DFT results

1. orthorhombic InGa2AlAs4 (Pmn2_1, No. 31): r2SCAN+rVV10 density 5.06 g/cm³, energy above competing phases 18 meV/atom, cohesive energy 3.53 eV/atom
2. rhombohedral K8HfNb7O24 (R3m, No. 160): r2SCAN meta-GGA density 4.82 g/cm³, energy above competing phases 14 meV/atom, cohesive energy 5.93 eV/atom, states at Fermi level 0.21 per eV per atom
3. CaY6TcSi8O28 (P1): r2SCAN meta-GGA density 4.01 g/cm³, energy above competing phases 37 meV/atom
4. Ti15Sn4TcO40 (P-1): r2SCAN meta-GGA density 4.94 g/cm³, energy above competing phases 29 meV/atom, cohesive energy 6.31 eV/atom
5. monoclinic La4GeN3 (P2_1/m, No. 11): r2SCAN meta-GGA density 6.56 g/cm³, cohesive energy 5.59 eV/atom, states at Fermi level 0.291 per eV per atom
6. trigonal ordered W0.5Mo0.5O3 (P3m1, No. 156): r2SCAN meta-GGA density 5.11 g/cm³, energy above competing phases 30 meV/atom, cohesive energy 5.99 eV/atom
7. orthorhombic La31SnO32Se8S16 (Pmm2, No. 25): r2SCAN meta-GGA density 5.61 g/cm³, energy above competing phases 19 meV/atom, cohesive energy 6.29 eV/atom
8. rhombohedral NaZr2TaC2S2 (R-3m, No. 166): r2SCAN meta-GGA density 6.44 g/cm³, energy above competing phases 34 meV/atom, cohesive energy 6.49 eV/atom, states at Fermi level 0.16 per eV per atom
9. Ca2Pt4Ge3 (Cmce): r2SCAN meta-GGA density 11.11 g/cm³, energy above competing phases 49 meV/atom, cohesive energy 5.11 eV/atom, states at Fermi level 0.44 per eV per atom
10. triclinic CaPd2O5 (P-1, No. 2): r2SCAN meta-GGA density 5.36 g/cm³, energy above competing phases 32 meV/atom, cohesive energy 4.28 eV/atom
11. rhombohedral CdMnO2 (R-3m, No. 166): r2SCAN+U density 6.89 g/cm³, energy above competing phases 17 meV/atom
12. Li2MnTe2 (R3m): r2SCAN meta-GGA density 3.98 g/cm³, cohesive energy 3.03 eV/atom
13. tetragonal Re3MnGa2Al2Si4 (P4mm, No. 99): r2SCAN meta-GGA density 9.63 g/cm³, energy above competing phases 42 meV/atom, cohesive energy 5.15 eV/atom
14. orthorhombic Pd5Au4Al (Cmmm, No. 65): DFT (PBEsol) density 14.53 g/cm³, energy above competing phases 22 meV/atom, states at Fermi level 0.66 per eV per atom
15. Rh2S3 (Pbcn): r2SCAN+rVV10 density 6.43 g/cm³, energy above competing phases -27 meV/atom, cohesive energy 4.82 eV/atom; vs observed: density = 6.4 g/cm³ (298 K), cohesive energy = 4.61 eV per atom
16. tetragonal LiTh2I3 (I4/mmm, No. 139): r2SCAN+rVV10 density 7.22 g/cm³, energy above competing phases 210 meV/atom, cohesive energy 3.98 eV/atom, states at Fermi level 0.58 per eV per atom
17. CoSn-type PtTl: r2SCAN-L density 14.70 g/cm³, states at Fermi level 0.31 per eV per atom
18. GdAl23GeSi5O48 (P1): r2SCAN meta-GGA density 3.87 g/cm³, energy above competing phases 66 meV/atom
19. orthorhombic ordered Sn0.75Ge0.25O2 (Cmmm, No. 65): r2SCAN meta-GGA density 6.78 g/cm³, energy above competing phases 30 meV/atom, cohesive energy 4.86 eV/atom
20. YPa3N4 (P4/nmm): DFT (PBEsol) density 11.90 g/cm³, energy above competing phases 12 meV/atom, states at Fermi level 0.58 per eV per atom
21. monoclinic Ni12GaTe20Cl3 (C2/m, No. 12): r2SCAN+rVV10 density 6.71 g/cm³, energy above competing phases 33 meV/atom, states at Fermi level 0.46 per eV per atom
22. monoclinic GeTa2O6 (C2/c, No. 15): DFT (PBEsol) density 7.70 g/cm³, energy above competing phases 11 meV/atom
23. AgRh2Se4 (Fd-3m): r2SCAN+rVV10 density 7.16 g/cm³, energy above competing phases 28 meV/atom, cohesive energy 4.08 eV/atom, states at Fermi level 0.72 per eV per atom
24. monoclinic BeSi4O9 (C2, No. 5): r2SCAN meta-GGA density 2.66 g/cm³, energy above competing phases 22 meV/atom, cohesive energy 6.40 eV/atom